Crystal	Space group	Method	Principal EFG component V$_{zz}$ at the Y site [×10²¹ V/m²]	Principal EFG component V$_{zz}$ at the Mn site [×10²¹ V/m²]	Principal EFG component V$_{zz}$ at the Ga site [×10²¹ V/m²]	Asymmetry parameter η of the Ga EFG tensor	Ga quadrupolar coupling constant C$_{Q}$ (absolute value) [MHz]	Maximum gallium nuclear quadrupole resonance (NQR) frequency [MHz]
Y$_{2}$MnGa$_{6}$	Fm$\bar{3}$m	r2SCAN	0.00	0.00	-1.45	0.00	5.98	2.99